Computed values

Calculations on monoclinic Na2SbSe4Y (No. 10) with r²SCAN+rVV10 yield a computed direct band gap with SOC of 1.59 eV.
Calculations on monoclinic C12H12Br4O2 (No. 15) with r²SCAN+rVV10 yield a rigidity modulus of 3.7 GPa, an E of 10.1 GPa, a Poisson coefficient of 0.36, a volumetric mass density of 2.38 g/cc, a bulk modulus −V(∂P/∂V) of 12.1 GPa and an A^U of 11.